Rb₂PtCl₃Br₃ (space group R3m, No. 160)
functional: r2SCAN+D3(BJ)
mean electron mass: 0.73 electron masses

BN (space group P6̄m2, No. 187), ultrathin sheet, layer count 2
functional: PBEsol
mean electron mass: 0.50 electron masses

3R-MoS2 (space group R3m)
functional: PBEsol
mean electron mass: 0.66 electron masses
experiment: MoS2 (P63/mmc): electron mass 0.85 m_e (approximate, electron-doped surface layer, density of order 1e13 cm-2, ARPES)

1T-HfS₂ (space group P3̄m1, No. 164)
functional: GLLB-SC
mean electron mass: 0.63 electron masses

Cd₈Te₆SeS (space group F4̄3m, No. 216)
functional: PBEsol
mean electron mass: 0.05 electron masses

Ga2SeS (space group Cm), sheet, 2 layers
functional: PBE+D3(BJ)
mean electron mass: 0.19 electron masses

Cd₄TeSe₂S (space group P4̄2m, No. 111)
functional: PBEsol+D3(BJ)
mean electron mass: 0.06 electron masses

ZrGeO4 (space group Cmmm)
functional: SCAN
mean electron mass: 0.39 electron masses